Compound	Space group	Functional	Shortest Nb–X distance (X in the first shell) [Å]	d_max from Nb to its first coordination shell [Å]
NbOClBr2	C2, #5	r2SCAN+D3(BJ)	1.779	1.779